When an O atom (bonded to 3 In and 1 Ga; 2.55 Å from the defect) at interstitial H (charge +1; as a hydroxyl; nearest metals In at 2.4 Å, Zn at 2.5 Å, Zn at 2.6 Å, In at 2.6 Å and Ga at 2.7 Å) in a-InGaZnO₄ is calculated with r2SCAN meta-GGA (remark: such values missed their lab check; a learned potential made the glass), the ¹⁷O quadrupole coupling constant (C_Q) is 3.67 MHz and the η_Q is 0.17.